DFT results

At the DFT (PBEsol) level, Ga substituting for Hg (site 3 of 3) in HgZnS2 (P3m1) (1 in 9) (remark: doubtful) shows a ΔE_sub of -0.77 eV.
At the LAK level, Al replacing B in hexagonal HfB₂ (biaxial ε∥ = +1.6% on (0001), doping level 1/16) (remark: doubtful: it includes the strain energy of another functional's geometry) shows a ΔE_sub of 3.80 eV.